1. amorphous InGaZnO4, O atom (bonded to 3 In; 2.83 Å from the defect) at an O vacancy (charge 0; the missing O was bonded to 2 In and 1 Ga; nearest metals Ga at 1.7 Å, In at 1.9 Å, In at 2.7 Å, In at 3.5 Å and In at 3.6 Å): HSE06 on r2SCAN geometries (remark: such values missed their lab check; a learned potential made the glass) NQCC C_Q for ¹⁷O 5.55 MHz
2. α-quartz SiO2, fluorine–germanium complex (F(O)–Ge(Si)), charge 0, spin 1/2, about C1 symmetry, nucleus: O with 2 Si at 1.62 Å, 3.24 Å from the atom with the most spin: DFT-HSE06 Np↑ − Np↓ in the atom's PAW sphere 0.008 electrons
3. dissociation of Zn(C2H5)(hfac)* into Zn(C2H5)* and hfac* on Ru(0001), hfac: hexafluoroacetylacetonate: optB88-vdW//rev-vdW-DF2 (remark: this method puts whole depositions too far uphill) reaction energy for separately adsorbed reactants and products 0.00 eV